We ran transition-state theory on rev-vdW-DF2//r2SCAN+rVV10 (no better than guessing on published processes) on the initial uptake of tricarbonyl(trimethylenemethane)ruthenium after the inhibitor acetic acid (100 Pa; a layer with a one-molecule gap in each cell wherever it stays) on clean Ru(0001) surface versus an a-HfO<sub>2</sub> surface with 6.7 OH groups per nm² (precursor at 10 Pa) (remark: this method missed its lab check on sticking probabilities; first steps on ideal surfaces, not a film's selectivity; one patch of a glass that a learned potential made; the limits are for a further step that takes 1 s or no time; this approach missed its lab check on selectivity; uptake on HfO2 may be too high; uptake on Ru(0001) is rough) and found that its minimum log10 ratio of the uptake rate on Ru(0001) to that on HfO<sub>2</sub> at 150 °C is -6.8 and its upper limit of log10 of the uptake rate on Ru(0001) over that on HfO<sub>2</sub> at 150 °C is -5.4.